{"formula": "pristine hexagonal La2O3(0001)", "case": "surface O atom (bonded to 4 La; 1.0 Å below the adsorbate-free surface's top heavy atom) beside the adsorbed product of the step Hf(NMe2)4 → Hf(NMe2)3* + NMe2*, adsorbed at an areal density of 0.83/nm²", "xc": "r2SCAN+rVV10", "remark": "the product may have lower forms", "distance from O to its nearest bonded La neighbour [Å]": 2.31, "maximum O–La bond length [Å]": 2.55}